a mean-field microkinetic model on rev-vdW-DF2 (worse than guessing on published processes) run on thermal ALD of CoAl on Al/Co-terminated CoAl(110) from CoCl2, then AlCl3, then H2, doses: 10 Pa for 2 s then 100 Pa for 10 s then 100 Pa for 10 s, with 5 s purges (remark: this model missed its lab check; growth from the precursor alone may be false; saturation is unsure, as dense layers rebuild the surface; unlimited, CVD-like growth from an endless supply of gas, off the film's composition) finished: net Al growth per cycle (400 °C) = 0.00 atoms/nm², net Co growth per cycle (400 °C) = 15 atoms/nm²
a mean-field microkinetic model on rev-vdW-DF2 (worse than guessing on published processes) run on thermal ABC-type ALD of IrAl (A = IrCl(CO)3, B = Al(CH3)3, C = H2) on Al/Ir-terminated IrAl(110), doses: 10 Pa for 2 s then 100 Pa for 10 s then 100 Pa for 10 s, with 5 s purges (remark: this model missed its lab check; growth from the precursor alone may be false; the model has no sink for the precursor's carbon, so any that stays limits growth; saturation is unsure, as dense layers rebuild the surface; self-limited growth, with solid Al2O3 favoured; not yet steady) finished: net Al growth per cycle (100 °C) = 0.31 atoms/nm², net Ir growth per cycle (100 °C) = 0.31 atoms/nm²